Formula; Space group; System; Theory; E(+1/0) - E_VBM [eV]; E_CBM - E(+1/0) [eV]; E(0/-1) - E_VBM [eV]; E_CBM - E(0/-1) [eV]
GaAl3P4; P-43m; V on Ga's site; HSE06; 0.01; 2.30; 1.91; 0.40